Calculated properties

NaKO in P3m1; B3PW91; volume 20.5 A^3/atom
Ba2ZnO3 in C2/c, Sc substituting for Ba (site 2 of 2), 1 in 8; HSE06; theoretical largest energy gap near the Fermi level 4.034 eV; theoretical HOMO-LUMO gap 0.000 eV
keutschite (Cu2AgAsS4), neutral S-on-As antisite defect, 40-atom cell, chemical potentials of the pure elements; r2SCAN; formation energy E_f 2.24 eV
BiSnAu in F-43m; r2SCAN+SOC; formation energy per atom 0.04 eV per atom